DFT results

Formula	System	Functional	Remark	Result
aminated m-HfO2(001) with 3.8 bridging NH2/nm² and 3.8 bridging OH/nm²	reaction N-H* + MoCl5 → N-MoCl4* + HCl, slab cell with a surface area of 1.06 nm²	r2SCAN+rVV10	this method missed its lab check on barriers; other bonds change too; the adsorbed molecule has a nearly broken bond; the slab has a lower form	energy barrier with respect to the adsorbed state 0.93 eV
bare TiN(100) slab	reaction RuO4 → RuO3* + O* at a full inhibitor layer of (dimethylamino)dimethyl(octyl)silane (bound by SiMe2(nOct)(NMe2) → SiC12H28N* + ½ H2; 1.1 per nm²), less one molecule per cell,, in-plane cell area 1.78 nm², pressure of the gas 10 Pa	transition-state theory on r2SCAN+rVV10	not checked against measurements; from a constrained structure, not a true saddle; its electronic state is in doubt; no saddle was found; with estimated vibrations	base-10 logarithm of the reactive sticking coefficient, 250 °C 0.0
α-cristobalite SiO2(101) with 4.9 Cl per nm²	reaction RuO4 → RuO4 (which only trades O with the surface, and is left with no bond to it), 1.63 nm² cell, gas at 10 Pa	transition-state theory on ωB97M-V//r2SCAN+rVV10	r2SCAN+rVV10 missed its lab check on sticking probabilities; its electronic state is in doubt; with estimated vibrations	log10(k/s⁻¹) from the adsorbed state at 250 °C -16.0
clean tungsten (110) surface	reaction C5H7N2* + H2 → IMe + H* at a full inhibitor layer of 1,3-dimethylimidazol-2-ylidene (bound by IMe → C5H7N2* + ½ H2; 3.4 per nm²), in-plane cell area 1.48 nm², pressure of the gas 10 Pa	transition-state theory on rev-vdW-DF2//r2SCAN+rVV10	r2SCAN+rVV10 missed its lab check on layers' densities and losses; the loss may only thin the layer; the saddle may be that of another motion	log10 of the net turnover frequency in s⁻¹ at 150 °C, neglecting competing reactions -9.8; log10 of the net turnover frequency in s⁻¹ at 250 °C, neglecting competing reactions -6.3; log10 of the net turnover frequency in s⁻¹ at 350 °C, neglecting competing reactions -3.9; log10 of the net turnover frequency in s⁻¹ at 450 °C, neglecting competing reactions -2.2